DFT results

gas-phase reaction SbH2(tBu) → SbH + isobutane / PBE0-D3(BJ) / absolute wavenumber of the transition state's imaginary normal mode: 1096 cm⁻¹ / r‡(Sb···H), breaking: 1.740 Å / r‡(Sb···C), breaking: 2.538 Å / RTS(C-H) for bond formation: 1.506 Å